Computed values

When GaAl2V3O12 (C2) is calculated with r2SCAN, Reuss's bound at 300 K, the Reuss bulk modulus at 300 K by r2SCAN is 13.9 GPa.
As measured, Al2SiO5 (sillimanite, Pnma) has a bulk modulus of 171 GPa (300 K). We ran r2SCAN, Reuss's bound at 300 K on Al2SiO5 (Pmmn) and found that its Reuss bulk modulus at 300 K by r2SCAN is 163.4 GPa.
We ran r2SCAN, Reuss's bound at 300 K on Th$_{3}$Ga$_{2}$S$_{2}$ (R-3m, No. 166) and found that its Reuss bulk modulus at 300 K by r2SCAN is 105.0 GPa.